We ran r2SCAN+rVV10 on a vacuum-separated Hf0.5Zr0.5O2 (101) slab containing 8 cation planes and constructed from the non-centrosymmetric orthorhombic structure (space group Pca2_1) (polarization along c, alternating Hf/Zr cation planes, biaxially strained by -3%, bare surfaces) (remark: not checked against measurements; it may have no barrier to the lower form; only metastable) and found that its cation layer 1 effective coordination number (layers numbered from the +P face) is 4.7, its cation layer 2 effective coordination number (layers numbered from the +P face) is 6.5, its cation layer 3 effective coordination number (layers numbered from the +P face) is 6.5, its cation layer 4 effective coordination number (layers numbered from the +P face) is 6.6, its cation layer 5 effective coordination number (layers numbered from the +P face) is 6.5 and its cation layer 6 effective coordination number (layers numbered from the +P face) is 6.2.